DFT results

compound & space group & system & theory & remark & result \\
\hline
Mg₂Zn₂Al & P4/mbm & (100) surface plane, slab thickness = 16.5 Å & HSEsol & doubtful: it includes the strain energy of another functional's geometry & surface energy σ 1.08 J m-2 \\
wurtzite-derived ZnSiN₂ & - & silicon-site gold (Au_Si), 1 of 8 replaced & r²SCAN & - & total magnetization of the cell 3 Bohr magnetons; maximum spin magnetic moment on a single atom 0.658 Bohr magnetons \\
ordered Cd₀.₂₅Zn₀.₇₅Te & Cm & (010) surface plane, slab thickness = 6.5 Å & GGA-PBEsol & - & surface energy σ 0.32 J m-2 \\
Ga₆AlAs₇ & C2 & neutral gallium on the arsenic site (Ga_As) (site 1 of 4), simulation box of 56 atoms & r²SCAN & - & average outward displacement of the defect's nearest neighbors -0.013 angstrom; maximum host-atom displacement 0.079 angstrom \\